At the transition-state theory on optB88-vdW//r2SCAN+rVV10 level, the reaction [C4H10O3Si]H* + HfCp(NMe2)3 → [C4H10O3Si]Hf(C5H5)(NMe2)2* + HNMe2 (HfCp(NMe2)3 = (cyclopentadienyl)tris(dimethylamido)hafnium) at a full inhibitor layer of butyltrihydroxysilane (bound by Si(nBu)(OH)3 + NH2* → SiC4H11O3* + NH3; 3.4 per nm²) on amorphous Si3N4 with 4.3 NH2 and 4.3 NH per nm² (1.16 nm² cell, gas at 10 Pa) (remark: not checked against measurements; an unconfirmed saddle; its edge-sharing tetrahedra may be unusually reactive; one patch of a glass that a learned potential made; the separated products may be too high; the slab has a lower form; with estimated vibrations) shows a base-10 logarithm of the per-site net rate in s⁻¹ at 150 °C, assuming no competing reactions of -4.2, a base-10 logarithm of the per-site net rate in s⁻¹ at 250 °C, assuming no competing reactions of -4.6 and a base-10 logarithm of the per-site net rate in s⁻¹ at 350 °C, assuming no competing reactions of -4.8.
According to LAK on r2SCAN geometries, an O atom (bonded to 4 In; 3.50 Å from the defect) at an O vacancy (charge +2; the missing O was bonded to 3 In; nearest metals In at 2.1 Å, In at 2.2 Å, In at 2.6 Å, In at 2.7 Å and Zn at 3.6 Å) in a-InGaZnO (In:Ga:Zn = 3:1:2) (remark: such values missed their lab check; a learned potential made the glass) has a ¹⁷O quadrupolar coupling constant C_Q of -2.27 MHz.